[DFT (r2SCAN)] 2H-CuYO2, Ir replacing Cu, 25% Ir (remark: doubtful: the moment doesn't fit the electron count, so bands are partly filled on this k-mesh): calculated max. energy gap near EF = 0.946 eV, calculated gap between the highest occupied and lowest unoccupied levels = 0.000 eV; vs lab value: undoped CuYO2 (phase not stated): optical gap 3.5 eV